Compound	Symmetry	System	Method	Remark	Result
ZrNbFe2	P4/mmm	-	PBEsol	-	average volume per atom 15 Å^3/atom
ordered Sn0.125Si0.875	P3m1, No. 156	+2.4% biaxial strain parallel to (0001)	MS-B86bl	-	average volume per atom 23 Å^3/atom
Cu2SSc2Te3	C2, No. 5	+0.5% biaxial strain parallel to (100)	r²SCAN	-	elastic strain energy 0.335 meV per atom; average in-plane stress (tensile positive) 0.452 GPa
Pb3SSe2	C2/c, No. 15	-	CAM-B3LYP	-	theoretical band gap 3.3 eV
TaTi3Co2	Fmm2	-	EAM (force field)	doubtful: it relaxed to a cell whose proportions differ from the given one's by over 8%	average volume per atom 16 Å^3/atom
CdGeO4SnZn	Pm, No. 6	-	rSCAN	-	conduction-band effective mass 0.33 m0
MoP2Ti	P-3m1, No. 164	-	RPA@r2SCAN	-	formation energy per atom -0.9 eV atom⁻¹
Hf2W	I4/mmm	-	r²SCAN	-	density 15.03 g/cm3; mean nearest-neighbour distance 2.850 Å; unit-cell parameter a 3.384 Å; cell parameter along the c axis 10.44 Å; average of the 14 shortest interatomic distances from the Hf site 3.178 Å
Mg2NiZn	Fm-3m, No. 225	-	HSE06	-	bulk modulus 72 GPa
Br2ClY	C2/m, No. 12	+1.5% biaxial strain parallel to (001)	rVV10	-	average volume per atom 34 Å^3/atom
S2Se4Ti2Zr	C2, No. 5	-	rev-vdW-DF2	doubtful: it includes the strain energy of another functional's geometry	formation energy per atom -1.3 eV atom⁻¹
AlNb2W	Fm-3m, No. 225	-	MS2	-	density of states within about 0.2 eV of the Fermi energy 1.098 states/eV per atom; average Fermi velocity 2.767 10⁵ m/s